Calculations on the aqueous conversion of [Ir(C3H2O4)(H2O)4]⁺ (octahedral, singlet, ligand bound by 2 carboxyl O) to [Ir(C3H3O4)(OH)(H2O)4]⁺ (octahedral, singlet, ligand bound by 1 carboxyl O, protonated at carboxyl O) (balanced by liquid water; ligand, in any protonation state: malonate) with ωB97M-V/SMD//B3LYP-D4 with no outer waters (remark: not checked against measurements) yield a standard Gibbs free energy change at 25 °C of 32.2 kJ mol⁻¹.

Calculations on the aqueous conversion of [MoO2(C3H2O4)(C3H3O4)(H2O)]⁻ (distorted octahedral, singlet, ligand bound by 3 carboxyl O, protonated at carboxyl O) to [MoO2(C3H2O4)(C3H3O4)]⁻ (octahedral, singlet, ligand bound by 4 carboxyl O, protonated at carboxyl O) (balanced by liquid water; ligand, in any protonation state: malonate) with ωB97M-V/SMD//B3LYP-D4 with no outer waters (remark: not checked against measurements) yield a standard Gibbs free energy change at 25 °C of -5.5 kJ mol⁻¹.

Calculations on the aqueous conversion of [Cr(C4H3O6)(H2O)3] (octahedral, quartet, ligand bound by 1 alcohol O and 2 carboxyl O, protonated at alcohol O) to [Cr(C4H4O6)(OH)(H2O)3] (octahedral, quartet, ligand bound by 1 alcohol O and 1 carboxyl O, protonated at alcohol O and carboxyl O) (balanced by liquid water; ligand, in any protonation state: L-tartrate) with LC-ωPBE-D3(BJ)/SMD//B3LYP-D4 with no outer waters (remark: not checked against measurements) yield a standard Gibbs free energy change at 25 °C of 39.2 kJ mol⁻¹.

Calculations on the aqueous conversion of [Au(C10H13N2O8)(OH)]³⁻ (linear, singlet, ligand bound by 1 carboxyl O, protonated at amine N) to [Au(C10H12N2O8)]³⁻ (linear, singlet, ligand bound by 2 carboxyl O) (balanced by liquid water; ligand, in any protonation state: ethylenediaminetetraacetate) with ωB97M-V/SMD//B3LYP-D4 with no outer waters (remark: not checked against measurements) yield a standard Gibbs free energy change at 25 °C of 1.7 kJ mol⁻¹.

With ωB97M-V/SMD//B3LYP-D4 with 12 explicit outer waters and a learned potential's vibrations, we obtain for the aqueous conversion of [Ce(C5H7O2)(OH)(H2O)6]²⁺ (capped square antiprismatic, singlet, ligand bound by 2 carbonyl O) to [Ce(C5H7O2)(OH)(H2O)5]²⁺ (dodecahedral, singlet, ligand bound by 2 carbonyl O) (balanced by liquid water; ligand, in any protonation state: acetylacetonate) (remark: not checked against measurements; unsure by about 10 kJ/mol) a standard Gibbs free energy change at 25 °C of 9.0 kJ mol⁻¹.

With LC-ωPBE-D3(BJ)/SMD//B3LYP-D4 with no outer waters, we obtain for the aqueous conversion of [Y(NH2O)(H2O)6]²⁺ (distorted dodecahedral, singlet, ligand bound by 1 O on N and 1 amine N) to [Y(NH2OH)(OH)(H2O)5]²⁺ (capped octahedral, singlet, ligand bound by 1 O on N, protonated at amine N) (balanced by liquid water; ligand, in any protonation state: hydroxylamine) (remark: not checked against measurements) a standard Gibbs free energy change at 25 °C of 3.1 kJ mol⁻¹.

With LC-ωPBE-D3(BJ)/SMD//B3LYP-D4 with no outer waters, we obtain for the aqueous conversion of [VO(SO4)(H2O)4] (distorted octahedral, doublet, ligand bound by 1 sulfuryl O) to [VO(SO4)(H2O)3] (octahedral, doublet, ligand bound by 2 sulfuryl O) (balanced by liquid water; ligand, in any protonation state: sulfate) (remark: not checked against measurements) a standard Gibbs free energy change at 25 °C of -1.2 kJ mol⁻¹.

With ωB97M-V/SMD//B3LYP-D4 with no outer waters, we obtain for the aqueous conversion of [FeCl2(OH)(H2O)2]⁻ (trigonal bipyramidal, quintet) to [FeCl2(OH)(H2O)]⁻ (tetrahedral, quintet) (balanced by liquid water) (remark: not checked against measurements) a standard Gibbs free energy change at 25 °C of -1.2 kJ mol⁻¹.